Calculations on Cu2ZnSiSSe3 [Cm, No. 8] with WC yield an average volume per atom of 20.0 Å³/atom.
Calculations on HfGeO4 [I41/a] with mBJ yield a theoretical direct band gap of 6.324 eV.
With HSE06 hybrid DFT, we obtain for Sn7Ge [Cm, No. 8] (at p = 6 GPa) a mean density of states in a window of roughly ±0.2 eV centred on E_F of 0.021 states/eV per atom.
Calculations on Na2BaO2 [P-3m1] with BEEF-vdW yield an elastic constant C33 of 91.32 GPa, an elastic constant C44 of 36.34 GPa, a Hill-averaged Poisson ratio of 0.256, an isotropic aggregate V_P of 4.885 km s⁻¹, a polycrystalline transverse sound velocity of 2.797 km s⁻¹ and a Θ_D (elastic) of 355.7 K.
Calculations on SnGe5Si2 [Cmm2, No. 35] (+1.5% equibiaxial strain in (001)) with GFN1-xTB (tight binding) yield a lowest zone-centre optic mode frequency (negative when imaginary) of 52.90 cm^-1.
With DFT (PBEsol), we obtain for ZrNiCuAl [F-43m] (+1.5% biaxial strain in the (001) plane, other dimensions held) a lowest zone-centre optic mode frequency (negative when imaginary) of 110.0 cm^-1.
With DFT (PBEsol), we obtain for Ti4RhCu [Cmmm, No. 65] a Θ_D (elastic) of 436.2 K.
With BEEF-vdW, we obtain for CsCaAs [P4/nmm, No. 129] a bulk modulus K of 18 GPa.
With r2SCAN meta-GGA, we obtain for LiAgAl2 [P4/mmm, No. 123] an average volume per atom of 15.6 Å³/atom.
Calculations on Sr3HgF8 [Pm-3m] with r2SCAN meta-GGA yield an average volume per atom of 15.8 Å³/atom.
Calculations on SrIn2S4 [I422, No. 97] with r2SCAN meta-GGA (remark: without LO-TO splitting) yield a highest-frequency Γ mode without LO–TO splitting of 356 cm^-1.
With r2SCAN meta-GGA, we obtain for SnGe3Se2Te2 [Cm, No. 8] a formation energy per atom of -0.15 eV/atom.
Calculations on SrBaAsCl [R3m, No. 160] with r2SCAN meta-GGA yield a m_e* of 0.47 mₑ.
Calculations on BNbO4 [I-4, No. 82] with vdW-DF3-opt1 (remark: without LO-TO splitting) yield a highest-frequency Γ mode without LO–TO splitting of 1090 cm^-1.
With MACE-MPA-0 (machine-learned potential), we obtain for NiCu6Zn [P4/mmm] a lowest zone-centre optic mode frequency (negative when imaginary) of 110.4 cm^-1.
Calculations on Ge2BiSbSe5 [Cm, No. 8] (uniaxial strain ∥ [100]: -1%) with r2SCAN meta-GGA yield a lowest zone-centre optic mode frequency (negative when imaginary) of -73.21 cm^-1.
With HSE06 hybrid DFT, we obtain for Y2MoNbSi2 [P-4m2, No. 115] (remark: doubtful: it includes the strain energy of another functional's geometry) a formation energy per atom of -0.70 eV/atom.
Calculations on Cs2MgI3Cl [Immm, No. 71] with r2SCAN+D4 yield a m_e* of 0.45 mₑ.
Calculations on CsRbLi2Sn2S4 [Cm] with DFT (PBEsol) yield an average volume per atom of 27.2 Å³/atom.
Calculations on TaPd2 [Cmcm, No. 63] with DFT (PBEsol) yield a polycrystalline transverse sound velocity of 2.056 km s⁻¹ and a Θ_D (elastic) of 277.1 K.
Calculations on PtAu5 [Cmmm, No. 65] (-3.6% equibiaxial strain in (100)) with HISS yield a mean density of states in a window of roughly ±0.2 eV centred on E_F of 0.206 states/eV per atom, a strain energy per atom of 17.13 meV atom⁻¹ and a ⟨σ_∥⟩ (tension positive) of -5.692 GPa.
Calculations on HfV2S2Se4 [P3m1] with r2SCAN meta-GGA yield a net magnetization of 0.23 μ_B/atom.
With PET-MAD-S 1.6 (machine-learned potential), we obtain for Ca2Ir2GaSi [P4mm, No. 99] an average volume per atom of 20.6 Å³/atom.
Calculations on MgGa2GeN4 [I-42m, No. 121] (uniaxial strain ∥ [001]: -0.5%) with PET-OMat-S (machine-learned potential) yield an average volume per atom of 11.9 Å³/atom.
With r2SCAN meta-GGA, we obtain for Hf2ZrPt3Ni3Zn3 [Imm2] an average volume per atom of 15.1 Å³/atom.
Calculations on YTiPtPd [F-43m] (on the lattice of YScPtPd) with BLYP yield a mean density of states in a window of roughly ±0.2 eV centred on E_F of 1.342 states/eV per atom and a ⟨v_F⟩ of 2.623 10⁵ m/s.
Calculations on TlSbTeO6 [P312, No. 149] with HSE06 hybrid DFT yield an average volume per atom of 17.0 Å³/atom.
Calculations on Ti8LiPtCu2 [C2/m, No. 12] with MACE-MPA-0 (machine-learned potential) yield a formation energy per atom of -0.20 eV/atom.
Calculations on Mg6ZnO7 [Immm, No. 71] with r2SCAN meta-GGA yield a formation energy per atom of -2.83 eV/atom.
Calculations on Li2IrIn [F-43m, No. 216] with r2SCAN meta-GGA yield a formation energy per atom of -0.32 eV/atom.
With DFT (PBEsol), we obtain for TiW2Sn [Ama2, No. 40] (remark: doubtful) a total EPC strength λ of 0.247 and a 300 K electron mean free path of 6.042 nm.
With r2SCAN-L, we obtain for TiAs [P63/mmc, No. 194] an average volume per atom of 17.4 Å³/atom.